the orthorhombic HgPt4La(131) surface (space group Cmmm) was studied in DFT-r2SCAN, where its surface energy per unit area equals 1.27 J m-2. Within r²SCAN+rVV10, Nb4Co5Sb5 (space group I-4) is found to have a bulk modulus B of 157 GPa.